compound; symmetry; functional; remark; result; lab value
Mn₃FeO₈; R3̄m; DFT-HSE06; -; "maximum absolute local magnetic moment on Mn (atomic-sphere integration) 2.69 μ_B; maximum absolute local magnetic moment on Fe (atomic-sphere integration) 1.95 μ_B"; -
Sr₅La₃Mn₄W₄O₂₄; P1; DFT-HSE06; -; "maximum absolute local magnetic moment on Mn (atomic-sphere integration) 4.20 μ_B; maximum absolute local magnetic moment on W (atomic-sphere integration) 0.36 μ_B"; -
RbCuAuBr6; P1; DFT-HSE06; -; maximum absolute local magnetic moment on Cu (atomic-sphere integration) 0.55 μ_B; -
RbFe₂SnBr₈; P1; DFT-HSE06; -; "maximum absolute local magnetic moment on Fe (atomic-sphere integration) 3.92 μ_B; maximum absolute local magnetic moment on Br (atomic-sphere integration) 0.14 μ_B"; -
Li₂PaWO₆; P1̄; DFT-HSE06; -; maximum absolute local magnetic moment on W (atomic-sphere integration) 0.40 μ_B; -
Cs₂CoI₅; I4mm; DFT-HSE06; -; maximum absolute local magnetic moment on Co (atomic-sphere integration) 2.42 μ_B; -
Cs2NaPbF6; Fm-3m; DFT-HSE06; -; "maximum absolute local magnetic moment on Pb (atomic-sphere integration) 0.19 μ_B; maximum absolute local magnetic moment on F (atomic-sphere integration) 0.10 μ_B"; -
HfV₂F₈; C2/m; DFT-HSE06; -; maximum absolute local magnetic moment on V (atomic-sphere integration) 2.27 μ_B; -
MgFeP4O12; C2/c; DFT-HSE06; -; maximum absolute local magnetic moment on Fe (atomic-sphere integration) 3.46 μ_B; -
TmVO₃; Pnma; DFT-HSE06; 4f moments left out; maximum absolute local magnetic moment on V (atomic-sphere integration) 1.48 μ_B; ordered moment = 1.2 μB (distorted perovskite, for V, 4.2 K, neutron diffraction)
Ti₃TaO₈; P1; DFT-HSE06; -; maximum absolute local magnetic moment on Ti (atomic-sphere integration) 0.66 μ_B; -
Cs2NaCeCl6; Fm-3m; DFT-HSE06; -; maximum absolute local magnetic moment on Ce (atomic-sphere integration) 0.98 μ_B; -